DFT results

Task: estimate the PBE result for cubic Fe4N (#221).
Answer: net magnetization 1.67 Bohr magnetons per atom
Experimentally, Fe4N (Pm-3m) has a saturation moment per atom of 1.78 μB (cubic, low temperature).